Computed values

crystal & space group & case & method & result \\
\hline
HgKS & C2/m, monoclinic & (001) face, film thickness 14.2 Å & PBEsol & electron affinity 1.97 eV \\
InAuTi4C2 & P-6m2, hexagonal & (11-20) face, film thickness 6.1 Å & PET-OMat-S (machine-learned potential) & surface energy 2.02 J m-2 \\